Calculated properties

compound & space group & theory & isotropic shear modulus μ (Hill approximation) [GPa] & VRH-averaged elastic modulus E [GPa] & elastic tensor component C$_{11}$ [GPa] & elastic tensor component C$_{12}$ [GPa] & elastic tensor component C$_{13}$ [GPa] & elastic tensor component C$_{33}$ [GPa] \\
\hline
La-Pt-Zn compound LaPt$_2$Zn$_2$ & I4/mmm & PET-OMAD-S (machine-learned potential) & 13.56 & 39.06 & 116.6 & 100.8 & 104.8 & 148.8 \\